DFT results

Formula  Space group  Method  Remark  Result
LuNb2Al4  I4/mmm  DFT-PBEsol  -  min. optical phonon freq. at Γ (imag. as negative) 97.49 cm⁻¹
HfMnAg  I4mm  RPA@PBEsol  doubtful: it includes the strain energy of another functional's geometry  enthalpy of formation 0.1 eV atom⁻¹